{"formula": "AgCu3In4Se8", "sg": "P1", "xc": "r2SCAN+rVV10", "enthalpy of formation [eV per atom]": -0.52}
{"formula": "PbSb2O6-type MnSb2O6(0001)", "xc": "r2SCAN+rVV10", "semi-local DFT electron affinity (EA) [eV]": 4.72, "ionisation energy I at the semilocal level [eV]": 6.00}
{"formula": "ScMoGe", "sg": "P-62m", "xc": "DFT (r2SCAN)", "volume [Å³ per atom]": 17.5}
{"formula": "Pb3SnSe4", "sg": "Pm-3m", "xc": "r2SCAN+rVV10", "enthalpy of formation [eV per atom]": -0.61}
{"formula": "Sr3Au2Zn3", "sg": "Cmcm", "xc": "DFT (r2SCAN)", "enthalpy of formation [eV per atom]": -0.52}
{"formula": "YBiSe3", "sg": "R3m", "xc": "HSE06+D3", "enthalpy of formation [eV per atom]": -1.27}
{"formula": "Sr4CaO5", "sg": "C2/m", "case": "neutral O vacancy, O-rich", "xc": "DFT (r2SCAN)", "energy of formation [eV]": 6.92}
{"formula": "CoTi2O5", "sg": "Cmcm", "xc": "r2SCAN+rVV10", "enthalpy of formation [eV per atom]": -2.83}
{"formula": "Tl24PbHg7Br40(112)", "sg": "I-4m2", "xc": "DFT (r2SCAN)", "remark": "perhaps lowered by a distortion", "surface formation energy [J/m²]": 0.12}
{"formula": "Zr2Cu2Al(001)", "sg": "Cmmm", "xc": "DFT (r2SCAN)", "surface formation energy [J/m²]": 1.89}
{"formula": "Ba6SnNb4O18", "sg": "R-3m", "xc": "hybrid DFT (HSE06)", "computed band gap [eV]": 4.88}
{"formula": "InGeTe3", "sg": "R-3", "xc": "DFT (r2SCAN)", "volume [Å³ per atom]": 33.5}
{"formula": "cubic perovskite SrSiO3", "xc": "r2SCAN+rVV10", "magnetic moment [μ_B/atom]": 0.00}
{"formula": "ilmenite ZnSnO3", "xc": "r2SCAN, under hydrostatic pressure", "bulk modulus K under hydrostatic loading [GPa]": 166}
{"formula": "trirutile-type NiTa2O6", "xc": "r2SCAN+U+rVV10", "computed band gap [eV]": 3.39}
{"formula": "L12 ScPt3", "sg": "Pm-3m", "case": "(111) surface", "xc": "the study of adsorption in HSE06+D4 (starting from r2SCAN's structures)", "CO adsorption energy (HSE06+D4) [eV]": -2.26}